First-principles data

Q: What does DFT (r2SCAN) give for the 12 O atoms (those within 4 Å of the defect) at an O vacancy holding one H (charge +1; as H on metal; the missing O was bonded to 1 Ga and 3 Zn; nearest metals Zn at 1.8 Å, Zn at 1.8 Å, Zn at 2.7 Å, Zn at 2.9 Å and Ga at 2.9 Å) in amorphous mixed oxide of indium, gallium and zinc in the atomic proportions 1:3:6 (remark: not checked against measurements; a learned potential made the glass; includes a lasting rearrangement of the glass; without the cell's charged background, about 0.2 eV higher per unit of positive charge)?
A: The mean initial-state O 1s binding-energy shift (relative to the same atoms without the defect) is -0.02 eV.

Task: estimate the r2SCAN+rVV10 result for the reaction Zn-O + H2 → Zn-H + H-O of one molecule with one Zn-O bond in amorphous InGaZnO4 (at one 2.05 Å bond picked as typical, with the attacked Zn bonded to 5 O, and the leaving O to 2 In and 2 Zn at angles of 94°, 101° and 118° to the bond) (remark: a learned potential made the glass; other bonds change too; reducing the cations instead may be far more favourable).
Answer: zero-point correction to the reaction energy (from the free gas and the empty glass) 0.20 eV

Task: estimate the PBE0-D3(BJ)//ωB97X-D3(BJ) result for the gas-phase dissociative electron attachment e⁻ + LaCl3(thf) → LaCl2(thf)⁻ (as loosely held pieces) + Cl (thf: tetrahydrofuran) (remark: not checked against measurements).
Answer: thermochemical threshold energy at 0 K 5.18 eV

Q: What does r2SCAN molecular dynamics give for the recoil ejection of O from the surface of α-Al2O3(0001) fluorinated with 15.3 bridging F per nm² (O recoil at polar 50° from the outward normal, random open azimuth, O 2.07 Å below the topmost atom with 4 bonds to surface Al atoms, 1.37 nm² slab cell, 0 K) (remark: not checked against measurements)?
A: The outward kinetic energy left to the O once it has escaped (estimated after a recoil of 28.93 eV) is 2.35 eV.

Q: What does RPBE at r2SCAN's lattice give for C substituting for O in ferroelectric orthorhombic hafnium oxide (charge +2, at a 4-fold site of O, C1 symmetry, local vibrational mode: the highest of 2, mainly a stretch of O-C) (remark: its lab check passed, but had no case like this)?
A: The harmonic wavenumber is 852 cm-1.

Task: estimate the RPBE//r2SCAN+rVV10 result for the etch step (*N)2SiF2 + HF(g) → (*N)SiF3 + *NH (HF breaking the Si-N back bond; once the site has reacted with 1 HF) on β-Si3N4(10-10) surface with 4.5 NH2 groups and 4.5 NH groups per nm² (simulation cell of 1.32 nm²) (remark: not checked against measurements).
Answer: adsorption energy before reaction (negative if bound) -0.56 eV and reaction energy (from the separated reactants to the product) -0.65 eV

Q: What does r2SCAN+rVV10//rev-vdW-DF2 give for SiH3CH3 adsorbed on Si-terminated PtSi(011) (axes b < a < c) precovered with 3.8 CH3 per nm² (in-plane cell area 1.58 nm²) (remark: the same calculation in rev-vdW-DF2 missed its lab check on clean surfaces)?
A: The adsorption energy (negative if bound) is -0.34 eV and the change in adsorption energy from the clean surface (positive if weaker) is -0.02 eV.

Q: What does optB86b-vdW on r2SCAN geometries give for Be substituting for Nb in niobium carbide (Fm-3m) (chemical-potential range limited by precipitation of the pure elements or by vacancies forming spontaneously, without other compounds as competing phases) (remark: not checked against measurements)?
A: The solution energy (Nb-rich, Be from bulk Be) is 2.03 eV and the solution energy (C-rich, Be from bulk Be) is 1.91 eV.

Task: estimate the CCSD(T)//ωB97X-D3(BJ) result for the gas-phase dissociative electron attachment e⁻ + BMe2(CH2tBu) → BMe2 + CH2tBu⁻ (remark: not checked against measurements).
Answer: thermochemical threshold energy at 0 K 4.10 eV

Q: What does r2SCAN+rVV10 give for a ferroelectric o-phase (Pca21) Hf0.5Zr0.5O2 (001) layer between two grounded Ta-terminated TaN (111) contacts (8 cation planes thick, ordered alloy, rock-salt TaN strained to fit the film, abrupt single-domain model, polarization counted from cubic fluorite, with 1/2 H added for each outermost cation at its top interface, at the bottom electrode) (remark: this method missed its lab check; an electrode reconstructed; includes any change in the interface's bonding)?
A: The change in the electron barrier on polarization switching (pointing away from the electrode minus toward it) is -0.80 eV and the effective screening length is -0.060 Å.

Q: What does RPBE on rescaled rev-vdW-DF2 geometries give for O diffusion into the Ru(10-10) surface (O coverage 10.1 nm⁻² (7 per cell), least strongly bound atom, lowest-energy subsurface site at depth ≤ 2.15 Å → lowest-energy site at depth 2.15–4.3 Å, others stay on the surface) (remark: not checked against measurements; the saddle leads to a state with another adatom moved)?
A: The overall barrier (without zero-point energy) is 1.96 eV.

Task: estimate the LAK on r2SCAN geometries result for GaSb (F-43m) at a substitutional N doping level of 5.5×10²⁰ cm⁻³ (Sb-site dopant fraction x = 3.12%) (periodic dopant array, charge state q = 0, cell fixed to the undoped r2SCAN+rVV10 lattice, no SOC) (remark: not checked against measurements; the doped cell is a semimetal).
Answer: calculated mean energy of the impurity band in the gap (above the valence band edge) 0.68 eV, calculated bottom of the impurity band in the gap (above the valence band edge) 0.00 eV, calculated top of the impurity band in the gap (above the valence band edge) 0.92 eV, filling of the impurity band in the gap 1 %, share on N of the impurity band in the gap 7 % and share on N's neighbors of the impurity band in the gap 21 %

Q: What does r2SCAN+rVV10 give for the band of the antisymmetric deformation of CH3 bonded to C (2 modes per cell) at the reacting site after the step O-H* + SiMe3(OEt) → O-SiMe2(OEt)* + CH4 on a-SiO2 terminated by OH at an areal density of 4.1 nm⁻² (in-plane cell area of 1.5 nm²) (remark: such values missed their lab check in r2SCAN+rVV10; one small patch, and a learned potential made the glass; the product may have lower forms)?
A: The harmonic wavenumber of the band's lowest mode is 1466 cm-1 and the harmonic wavenumber of the band's highest mode is 1476 cm-1.

Q: What does LAK on r2SCAN geometries give for an O atom (bonded to 3 In; 3.37 Å from the defect) at interstitial H (charge -1; as a hydroxyl; nearest metals Zn at 2.4 Å, In at 2.6 Å, In at 2.6 Å, In at 2.7 Å and In at 2.9 Å) in a-In-Zn-O (cation ratio In:Zn = 5:1) (remark: such values missed their lab check; a learned potential made the glass; metals trap two of the electrons, and in HSE06 such forms are almost never as stable as charge +1; includes a lasting rearrangement of the glass)?
A: The quadrupole coupling C_Q of ¹⁷O is 3.16 MHz.

Q: What does HSE06 + one-dimensional multiphonon theory give for Rh substituting for Ti in tetragonal strontium titanate (net spin moment: 2 μB for charge +1, 1 μB for charge 0) (remark: the carrier changes its orbital on the way; depends on the cell's size; may include a distortion of the host itself; from an extrapolated curve; near or past the s-wave limit, so it only shows fast capture; such values missed their lab check badly, and real capture can be far faster)?
A: The direct multiphonon capture cross-section at 300 K (hole capture at charge 0) is 2.6e-14 cm², the direct multiphonon capture cross-section at 150 K (hole capture at charge 0) is 3.8e-14 cm², the direct multiphonon capture cross-section at 450 K (hole capture at charge 0) is 2e-14 cm², the direct multiphonon capture coefficient at 300 K (hole capture at charge 0) is 1.7e-07 cm³/s and the activation energy of the capture cross-section near 300 K (hole capture at charge 0) is -0.02 eV.

Q: What does r2SCAN with semicore states give for an O atom (bonded to 3 In and 1 Zn at 2.04 to 2.22 Å) in amorphous mixed oxide of indium, gallium and zinc in the atomic proportions 3:2:1 (no defects, quench #7) (remark: such values missed their lab check; a learned potential made the glass)?
A: The quadrupole coupling C_Q of ¹⁷O is 3.47 MHz.